First-principles data

With DD-r2SCANH with spin-orbit coupling, we obtain for Bi$_{2}$OF$_{4}$ (C2/c) a calculated band gap of 6.14 eV.
Calculations on the (2-1-11) surface of Mg2Al7 (P-31m) with DFT-r2SCAN yield a workfunction of 3.92 eV.